## CaB₂HfO₆ in R3̄c, (0001)-plane biaxial strain: -2.4%
hybrid DFT (HSE06) results
calculated direct gap E_g,dir: 6.942 eV

## Li₄AgAu₃Te₄ in C2/m
DFT (PBEsol) results
hole conductivity effective mass (directional harmonic mean): 0.442 mₑ
G_H: 8.02 GPa
aggregate Young's modulus Y (VRH): 21.69 GPa
Poisson's ratio from the Hill-averaged bulk and shear moduli: 0.352
longitudinal wave velocity of the polycrystalline aggregate: 2.258 km s⁻¹